Calculated properties

| compound | case | theory | remark | W 4f7/2 binding energy (referenced to the Fermi level, calibrated to one measured line) [eV] | W 4f7/2 binding energy shift relative to the substrate peak [eV] | initial-state W 4f7/2 chemical shift referenced to the substrate signal [eV] | relaxation contribution to the W 4f7/2 chemical shift with respect to the substrate peak [eV] |
|---|---|---|---|---|---|---|---|
| adsorbate-free W (110) facet | surface W atom (bonded to 10 W, and to F and Cl of the adsorbate; 0.1 Å above the adsorbate-free surface's top heavy atom) beside reacted ClF3 (split into Cl (on W) and 3 × F (on W)), coverage 0.88 per nm² | r2SCAN ΔSCF on r2SCAN+rVV10 geometries | its lab check passed, but had no case like this; other products may be lower | 31.42 | 0.03 | 0.29 | -0.26 |